Calculated properties

| Formula | Case | Functional | Remark | O 1s binding energy shift in the initial-state approximation, relative to the O mean in the pristine film [eV] | Initial-state O 1s core-level binding energy shift relative to the same atom in the defect-free structure [eV] |
|---|---|---|---|---|---|
| amorphous InGaZnO4 with a low mass density of 5.24 g cm⁻³ | O atom (bonded to 2 In and 1 Ga; 2.81 Å from the defect) at an O vacancy holding one H (charge +1; as H on metal; the missing O was bonded to 2 Ga and 2 Zn; nearest metals Ga at 1.8 Å, Ga at 1.9 Å, Zn at 2.6 Å, Zn at 3.3 Å and Zn at 3.6 Å) | r²SCAN | not checked against measurements; a learned potential made the glass; without the cell's charged background, about 0.2 eV higher per unit of positive charge; with the core hole its sign may differ | 0.08 | 0.12 |